{"compound": "amorphous SiO2 surface bearing 4.1 OH groups per nm²", "system": "reaction Ru(acac)2(CO)2 → Ru(acac)2(CO)* + CO (Ru(acac)2(CO)2 = bis(acetylacetonato)dicarbonylruthenium) at a full inhibitor layer of (dimethylamino)trimethylsilane (bound by SiMe3(NMe2) + H* → SiC3H9* + C2H7N; 2.8 per nm²), less one molecule per cell,, lateral cell area: 1.45 nm²", "method": "HSE06-D3(BJ)//r2SCAN+rVV10", "remark": "not checked against measurements; an unconfirmed saddle; crowded by its periodic images; one patch of a glass that a learned potential made; the slab has a lower form", "energy barrier with respect to the adsorbed state [eV]": 1.96}
{"compound": "Si(110):Cl", "system": "reaction SiCl2(g) + Cl* → SiCl3* (insertion in a surface bond) at a surface Si atom, 1.25 nm² slab cell", "method": "HSE06-D3(BJ)//r2SCAN+rVV10", "remark": "not checked against measurements; includes the strain of a crowded layer", "activation energy with respect to the adsorbed reactant [eV]": 1.25, "transition-state energy relative to the separated reactants [eV]": 0.81, "reverse activation barrier E_a(rev) [eV]": 1.74, "energetic span of the reaction path (largest rise from any state to a later one) [eV]": 1.25}
{"compound": "Si0.5Ge0.5(100)-(2×1), with one F on each dimer atom", "system": "etch step (*Ge)2(*SiF)GeF + HF(g) → (*Ge)(*SiF)GeF2 + *GeH (HF breaking the Ge-Ge back bond), 1.22 nm² cell", "method": "ωB97M-V//r2SCAN+rVV10", "remark": "r2SCAN+rVV10 missed its lab check on barriers; one random arrangement of the alloy", "reaction barrier with respect to the adsorbed reactant [eV]": 1.90, "transition-state energy relative to the separated reactants [eV]": 1.34, "barrier height for the reverse reaction [eV]": 1.24}